Simulation summary

[DFT-HSE06] Sr3PbTe4 (P4/mmm, no. 123), point defect Sr_Pb[0], periodic cell with 32 atoms: theoretical largest Eg near the Fermi energy = 2.080 eV, theoretical HOMO-LUMO energy gap ΔEHL = 2.080 eV
[PBEsol+D3] ordered Mg0.5Cd0.5S (P3m1, no. 156), point defect v_Mg[0] (site 1 of 3), periodic cell with 48 atoms: cell spin magnetic moment = 1.998 μ_B, maximum atom-resolved spin moment = 0.570 μ_B
[DFT-HSE06] c-Si (remark: doubtful: the k-mesh, or the interpolation on it, may be too coarse): theoretical largest Eg near the Fermi energy = 1.305 eV, theoretical HOMO-LUMO energy gap ΔEHL = 1.305 eV [measured: band gap = 1.17 eV (indirect)]
[DD-r2SCANH] KMnCl3 (P4/mbm, no. 127) (remark: not the ground state): theoretical band gap Eg = 5.5 eV
[r2SCAN+rVV10] SrCu3Si2 (P63/mmc), Ge substituting for Si, 1 in 12 (remark: doubtful: it includes the strain energy of another functional's geometry): substitutional energy = 0.0 eV
[DFT-HSE06] La3TiAl2O9 (Cmmm), neutral Al vacancy, 30-atom cell, from the pure elements (remark: doubtful: it includes the strain energy of another functional's geometry): E_f = 5.8 eV
[DFT-r2SCAN] Tl2VClF5 (I4mm, no. 107): magnetic moment per atom = 0.1 μB per atom
[DFT-PBEsol] Mn4VFeAl2 (P4/mmm, no. 123) (remark: doubtful: the cell and its end members may not have kept one structure): mixing energy relative to Mn2FeAl and Mn2VAl in the Fm-3m structure = -23.34 meV per atom
[AM05] BaSrFe2O6 (P4/mmm), neutral Ba vacancy, 40-atom cell: electronic density of states near the Fermi level (within about 0.4 eV) = 0.350 states/eV per atom, degree of spin polarisation around EF = -21.85 %, maximum atom-resolved spin moment = 2.921 μ_B
[DFT-PBEsol] MgC2 (P42/mnm, no. 136), (110) surface, 8.3 Å thin film: EA = 3.8 eV
[vdW-DF-cx] Hf2Al (I4/mcm, no. 140), point defect Si_Al, 25% Si doping: electronic density of states near the Fermi level (within about 0.4 eV) = 0.967 states/eV per atom
[SG4] HfZr2NbN4 (P4/mmm, no. 123) (remark: doubtful: it includes the strain energy of another functional's geometry): formation energy per atom = -1.7 eV/atom
[DFT-PBEsol] RhPdAs (P-62m, no. 189): formation energy per atom = -0.5 eV/atom
[r2SCAN+SOC] Y5Si3 (P63/mcm, no. 193), point defect Sr_Y (15-fold site), on 1 of 20 sublattice sites: electronic density of states near the Fermi level (within about 0.4 eV) = 0.570 states/eV per atom
[DFT-PBEsol] spinel ZnCo2O4, point defect Zn_Co[0], 28-atom cell, chemical potentials of the pure elements: E_f = 0.2 eV
[DFT-HSE06] MgZr2 (C2/m), (10-11) surface, 8.2 Å film (remark: doubtful: it includes the strain energy of another functional's geometry): surface energy γ = 1.6 J/m²